Computed values

We ran SevenNet-l3i5 (machine-learned potential) on RuCuZn₂ (space group No. 166) and found that its formation enthalpy is 0.0 eV per atom.

We ran HSE06 hybrid DFT on a neutral Y-on-Pt antisite in YRhPt (space group Imma) (36-atom cell, from the pure elements) (remark: doubtful: it includes the strain energy of another functional's geometry) and found that its energy of formation is 1.7 eV.